Calculated properties

Formula	Symmetry	System	Functional	Remark	Result	experiment
VSc2FeO6	#1	-	r²SCAN+U shifted to the HSE06 gap	-	refractive index at a wavelength of 589 nm 2.00; direct-transition absorption coefficient α(589 nm) 7.8 per μm	-
TaMg2LaN4	#31	-	GW (G0W0@r²SCAN)	-	theoretical band gap Eg 3.65 eV	-
Hf3N4	#12	Nb_Hf, crystallographic site 4i, (x, y, z) = (0.23, 0, 0.73)	r²SCAN with HSE06 band edges	further charges may be stable	(1+/0) defect level above the top of the valence band 1.88 eV; (1+/0) defect level below the bottom of the conduction band 0.00 eV	-
AlAs–InxAl1−xP (x = 0.8125) heterointerface, (110) orientation, at the in-plane lattice constant of GaAs	-	-	HSE06 with spin–orbit coupling	-	conduction band offset Ec(second layer) − Ec(first layer) 0.036 eV; theoretical band gap of the second layer 1.864 eV	-
BaSO4	#62	temp. 300 K	r2SCAN	-	κph 1.1 W/m-K; lattice contribution to thermal conductivity in the isotopically pure limit 1.1 W/m-K; lattice thermal conductivity κL for 100 nm grains 0.96 W/m-K; lattice heat diffusivity 0.55 mm²/s; heat-capacity-weighted relative anharmonic linewidth (% of phonon frequency) 4.1	thermal conductivity = 1.31 W/(m K) (barite, 293 K)
IrRhFe	#107	-	r2SCAN	-	magnitude of CQ(Ir) 78.3 MHz; position of the highest-frequency peak in the iridium NQR spectrum 39.7 MHz	-
non-crystalline S38Sb29Se33	-	-	r²SCAN+rVV10	this method failed its lab check; its conductivities tend to be low	100 K thermal conductivity by the Allen-Feldman (AF) method 0.128 W/m-K; 150 K thermal conductivity by the Allen-Feldman (AF) method 0.136 W/m-K; 200 K thermal conductivity by the Allen-Feldman (AF) method 0.140 W/m-K; 250 K thermal conductivity by the Allen-Feldman (AF) method 0.142 W/m-K; 400 K thermal conductivity by the Allen-Feldman (AF) method 0.144 W/m-K; 500 K thermal conductivity by the Allen-Feldman (AF) method 0.145 W/m-K	-
AgBaSeF	#129	Mn_Ag, in the growth regime where the defect forms most readily	r²SCAN with HSE06 band edges	further charges may be stable	ΔHf (EF = E_VBM + Eg/2) 0.18 eV	-